First-principles data

Crystal; Functional; Remark; Shortest adatom–Rh bond length at the global-minimum site [Å]; Adatom height at the lowest-energy site, relative to the outermost atom of the clean surface [Å]; net atomic charge from Bader analysis at the most stable site [e]; Absolute Hirshfeld spin moment of the adatom at its most stable site [μB]
Ag monomer on Rh(100); r2SCAN+rVV10; the program warned about an electronic state; 2.74; 1.95; 0.10; 0.00